First-principles data

| Crystal | System | Functional | Remark | Result |
|---|---|---|---|---|
| Si3Ge (P-4m2) with V on 6.25% of the Ge sites (7.5×10²⁰ cm⁻³) | ordered alloy, periodic array of neutral dopants, at the undoped r2SCAN lattice, no spin-orbit coupling | DFT-r2SCAN | not checked against measurements; one dopant per cell can't show mixed charge states | number of free carriers per dopant in the host's bands 0.00 |
| Sr-doped InGaZnO₄ (R3m, 11.1% of Zn sites substituted, 1.4×10²¹ cm⁻³) | crystal with Ga and Zn in separate layers, periodic array of neutral dopants, at the undoped r2SCAN lattice, no spin-orbit coupling | HSE06 on r2SCAN geometries | not checked against measurements | number of free carriers per dopant in the host's bands 0.00; calculated band gap of the undoped host 2.995 eV; calculated gap between the doped cell's filled and empty bands (at the sampled k-points) 3.138 eV |
| Ge-substituted AlAs (F-43m, 1.56% Ge occupancy on the Al site, 3.4×10²⁰ cm⁻³) | periodic array of neutral dopants, at the undoped r2SCAN lattice, no spin-orbit coupling | TASK on r2SCAN geometries | not checked against measurements; one dopant per cell can't show mixed charge states | number of free carriers per dopant in the host's bands 0.00 |
| InAs (F-43m) with P on 3.12% of the As sites (5.6×10²⁰ cm⁻³) | periodic array of neutral dopants, at the undoped r2SCAN+rVV10 lattice, no spin-orbit coupling | TASK on r2SCAN geometries | not checked against measurements | number of free carriers per dopant in the host's bands 0.00 |
| cubic SrTiO3 (Pm-3m) with Sn on 6.25% of the Ti sites (1.0×10²¹ cm⁻³) | periodic array of neutral dopants, at the undoped r2SCAN lattice, no spin-orbit coupling | HSE06 on r2SCAN geometries | not checked against measurements; forms that distort the whole host were lower | number of free carriers per dopant in the host's bands 0.00; calculated gap between the doped cell's filled and empty bands (at the sampled k-points) 3.398 eV |
| Y-substituted InP (F-43m, 1.56% Y occupancy on the In site, 3.1×10²⁰ cm⁻³) | periodic array of neutral dopants, at the undoped r2SCAN+rVV10 lattice, no spin-orbit coupling | DFT-r2SCAN | not checked against measurements | number of free carriers per dopant in the host's bands 0.00 |
| monoclinic β-Ga₂O₃ (C2/m) with 4.17% of the Ga atoms replaced by As (1.6×10²¹ cm⁻³) | periodic array of neutral dopants, site beside 6 O, at the undoped r2SCAN lattice, site symmetry m, no spin-orbit coupling | DFT-r2SCAN | not checked against measurements; another form is close in energy, and other methods may prefer it; one dopant per cell can't show mixed charge states | number of free carriers per dopant in the host's bands 0.00 |
| Ga-doped AlN (P63mc, 2.78% of Al sites substituted, 1.3×10²¹ cm⁻³) | periodic array of neutral dopants, at the undoped r2SCAN lattice, no spin-orbit coupling | LAK on r2SCAN geometries | not checked against measurements | number of free carriers per dopant in the host's bands 0.00 |
| MgZnO2 (Pmc21) with Sn on 12.5% of the Mg sites (2.6×10²¹ cm⁻³) | ordered alloy, periodic array of neutral dopants, at the undoped r2SCAN lattice, no spin-orbit coupling | HSE06 on r2SCAN geometries | not checked against measurements; the host is distorted throughout the cell; one dopant per cell can't show mixed charge states | number of free carriers per dopant in the host's bands 0.00 |
| R-3c α-Ga₂O₃ with 1.56% Al_Ga (Al concentration 6.5×10²⁰ cm⁻³) | periodic array of neutral dopants, at the undoped r2SCAN lattice, no spin-orbit coupling | DFT-r2SCAN | not checked against measurements | number of free carriers per dopant in the host's bands 0.00 |
| 3C-SiC (space group F-43m) doped with 3.0×10²¹ cm⁻³ Tl occupying 6.25% of the C sites | periodic array of neutral dopants, at the undoped r2SCAN lattice, no spin-orbit coupling | HSE06 on r2SCAN geometries | not checked against measurements; one dopant per cell can't show mixed charge states | number of free carriers per dopant in the host's bands 0.00 |
| N-substituted InAs (F-43m, 1.56% N occupancy on the As site, 2.8×10²⁰ cm⁻³) | periodic array of neutral dopants, at the undoped r2SCAN+rVV10 lattice, no spin-orbit coupling | TASK on r2SCAN geometries | not checked against measurements | number of free carriers per dopant in the host's bands 0.00 |
| Tl-doped AlN (P63mc, 2.78% of Al sites substituted, 1.3×10²¹ cm⁻³) | periodic array of neutral dopants, at the undoped r2SCAN lattice, no spin-orbit coupling | TASK on r2SCAN geometries | not checked against measurements | number of free carriers per dopant in the host's bands 0.00 |
| Sn-doped AlN (P63mc, 6.25% of Al sites substituted, 3.0×10²¹ cm⁻³) | periodic array of neutral dopants, at the undoped r2SCAN lattice, no spin-orbit coupling | HSE06 on r2SCAN geometries | not checked against measurements; one dopant per cell can't show mixed charge states | number of free carriers per dopant in the host's bands 0.00 |
| Sc-substituted InP (F-43m, 1.56% Sc occupancy on the In site, 3.1×10²⁰ cm⁻³) | periodic array of neutral dopants, at the undoped r2SCAN+rVV10 lattice, no spin-orbit coupling | DFT-r2SCAN | not checked against measurements | number of free carriers per dopant in the host's bands 0.00 |
| In2O3 (Ia-3) with S on 2.08% of the O sites (9.5×10²⁰ cm⁻³) | periodic array of neutral dopants, at the undoped r2SCAN lattice, no spin-orbit coupling | HSE06 on r2SCAN geometries | not checked against measurements | number of free carriers per dopant in the host's bands 0.00; calculated band gap of the undoped host 2.587 eV |